{"formula": "second transition state of In-P bond rupture in the wet etching of InP by aqueous OH⁻ (cluster model In(OH)2(H2O)-PH2)", "case": "no further explicit waters, etchant at 1 mol/L, hydrolysis; at this point: H transfer", "xc": "B3LYP-D4/C-PCM", "In-P distance (bond to the leaving group) [Å]": 4.112, "magnitude of the imaginary frequency [cm-1]": 904}